First-principles data

Q: What does r2SCAN meta-GGA give for bcc vanadium metal (+1.5% [111] uniaxial strain, lateral dimensions fixed)?
A: The mean nearest-neighbor separation is 2.586 Å, the distance from vanadium to the closest atom in its first coordination shell is 2.586 Å and the longest V–X distance (X = first-shell neighbor) is 2.621 Å.

Q: What does r2SCAN meta-GGA give for Ag4S5O (C2) (remark: doubtful: the cell and its end members may not have kept one structure)?
A: The Ag$_2$O$_3$–Ag$_2$S$_3$ mixing energy (Fdd2 endmembers as reference) is 26.46 meV per atom.

Q: What does DFT-LDA give for trigonal Re$_2$S$_5$SeTa (P3m1) (remark: doubtful)?
A: The formation energy per atom is -0.67 eV atom⁻¹.

Task: estimate the DFT (PBEsol) result for BaCd4La (F-43m).
Answer: average volume per atom 26.6 Å³ per atom

Q: What does r2SCAN meta-GGA give for rhombohedral InO$_2$V (R-3m) (strained +4.5% in shear between [0001] and [1-100])?
A: The mean nearest-neighbor separation is 2.087 Å, the distance from oxygen to the closest atom in its first coordination shell is 2.011 Å and the longest O–X distance (X = first-shell neighbor) is 2.020 Å.

Task: estimate the r2SCAN meta-GGA result for trigonal AgH$_6$RhTl$_2$ (P-3m1).
Answer: average volume per atom 14.1 Å³ per atom

Q: What does rSCAN give for Cs2LiAlCl6 (Fm-3m, No. 225) (remark: doubtful)?
A: The harmonic average of the effective mass of holes over crystal directions is 1.577 mₑ.

Task: estimate the r2SCAN meta-GGA result for rhombohedral AlGa$_6$O$_{12}$Sc (R-3).
Answer: relative permittivity ε$_r$ (electronic contribution, averaged over directions) 3.965, static refractive index n(0) averaged over directions 1.991 and birefringence (n$_e$ − n$_o$) -0.054